First-principles data

reaction Cu(acac)2* → Cu(CH3C(O)CHC(CH2)O)(acac)* + H* on Al/Cu-terminated η2-CuAl(001) (axes b < c < a), acac: acetylacetonate | harmonic transition-state theory on RPBE//rev-vdW-DF2 (remark: it probably has a faster way to split) | log10 of the forward rate coefficient in s⁻¹ at 200 °C 3.5 | log10 of the forward rate coefficient in s⁻¹ at 300 °C 4.8 | log10 of the forward rate coefficient in s⁻¹ at 400 °C 5.8 | common logarithm of the rate constant of the back reaction in s⁻¹ per site, at 300 °C and unit coverages 2.6 | log10 of the reaction probability per gas-surface collision at 300 °C 0.0